When ZrHfSb(102) surface (Pnma) is calculated with r2SCAN, the surface formation energy is 1.60 J/m^2.
When InAsSe₃(010) surface (Cmc2₁) is calculated with r2SCAN+rVV10, the surface formation energy is 0.15 J/m^2.
We ran r2SCAN on the (010) surface of Hf3InO (Cmcm) and found that its surface formation energy is 1.61 J/m^2.
We ran r2SCAN+rVV10 on the (120) surface of MgGa2SiN4 (Pmn21) and found that its surface formation energy is 2.16 J/m^2.
We ran r2SCAN+rVV10 on ScCdKTe₃(130) surface (Cmcm) and found that its surface formation energy is 0.40 J/m^2.
When In₂MgSc₅(112) surface (P4/mmm) is calculated with r2SCAN, the surface formation energy is 1.16 J/m^2.
When the (001) surface of Ba5SbI4 (I4/m) is calculated with r2SCAN, the surface formation energy is 0.25 J/m^2.
When WTaAgO₆(101) surface (Ima2) is calculated with r2SCAN+rVV10, the surface formation energy is 0.98 J/m^2.
When the (211) surface of yttrium monocarbide (YC) (Fm3̄m) is calculated with r2SCAN, the surface formation energy is 2.06 J/m^2.
When the (111) surface of In3GaAs4 (P-43m) is calculated with r2SCAN+rVV10, the surface formation energy is 0.58 J/m^2.
When Ru₃ThC(111) surface (Pm3̄m) is calculated with r2SCAN, the surface formation energy is 2.09 J/m^2.
When Zn₃Rh₄Sb(116) surface (I4/mmm) is calculated with r2SCAN, the surface formation energy is 1.70 J/m^2.
When Mn₂HgTe₄(111) surface (Fd3̄m) is calculated with r2SCAN, the surface formation energy is 0.37 J/m^2.
When SnIn₂AgBa(101) surface (I4mm) is calculated with r2SCAN, the surface formation energy is 0.65 J/m^2.
When Sn₂Na₂Se₅(110) surface (Pbca) is calculated with r2SCAN (remark: perhaps lowered by a distortion), the surface formation energy is 0.28 J/m^2.
When VLiK₂O₄(110) surface (C2/m) is calculated with r2SCAN, the surface formation energy is 0.31 J/m^2.
When MoLaO₄(101) surface (I4₁/a) is calculated with r2SCAN, the surface formation energy is 0.95 J/m^2.
When IrNiScSi₃(101) surface (I4/mmm) (treated as non-magnetic) is calculated with r2SCAN (remark: perhaps lowered by a distortion), the surface formation energy is 1.64 J/m^2.
We ran r2SCAN on In₄PdCe(110) surface (Cmcm) and found that its surface formation energy is 0.93 J/m^2.
We ran r2SCAN on Au₂Y₅(001) surface (C2/c) and found that its surface formation energy is 1.15 J/m^2.
We ran r2SCAN+rVV10 on the (10-11) surface of CsLaTe2 (R-3m) and found that its surface formation energy is 0.47 J/m^2.
We ran r2SCAN+rVV10 on the (11-20) surface of MgHg2Cd2Te5 (R3m) and found that its surface formation energy is 0.35 J/m^2.
When K₂GeSe₄(210) surface (P2₁/c) is calculated with r2SCAN+rVV10, the surface formation energy is 0.28 J/m^2.
We ran r2SCAN+rVV10 on the (11-1) surface of Cu2In2SeS3 (C2) and found that its surface formation energy is 0.63 J/m^2.